Computed values

[r²SCAN] Zr2ZnLaN4 in Cmcm: electrons per atom (filled shells, Zr 4d) = 2.3, band centre from the Fermi level (filled shells, Zr 4d) = -4.62 eV, electrons per atom (filled shells, N 2p) = 4.2, band centre from the Fermi level (filled shells, N 2p) = -4.65 eV